Nb-Ru-Ir-Co compound Nb8RuIr3Co12 [R-3m]
functional: r2SCAN
remark: doubtful: the cell and its end members may not have kept one structure
enthalpy of mixing ΔH_mix from the R-3m end members Nb2IrCo3 and Nb2RuCo3: 0.913 meV/atom